We ran r2SCAN on Sc5ZrCo4 (P4/mmm) and found that its magnetic moment per atom is 0.00 μ_B/atom.
We ran r2SCAN+rVV10 on In3AlAs4 (P-43m) and found that its magnetic moment per atom is 0.00 μ_B/atom.